DFT results

Crystal & Symmetry & Theory & r2SCAN-calculated ε$_{inf}$ \\
\hline
potassium hexafluoroantimonate & R$\bar{3}$ & r²SCAN & 2.01 \\